At the r²SCAN level, VHf2Si2Ge (space group Cmmm, #65) shows a ΔH_f of -0.33 eV/atom.
At the RPA@r²SCAN level, strontium calcium arsenide (SrCa2As2) (space group P-3m1, #164) shows a ΔH_f of -1.32 eV/atom.
At the PBEsol level, MoIrRh3Ni3 (space group P-4m2) shows a ΔH_f of -0.02 eV/atom.
According to PBEsol, intermetallic Ir3Pd5 (space group Cmmm, #65) has a ΔH_f of 0.13 eV/atom.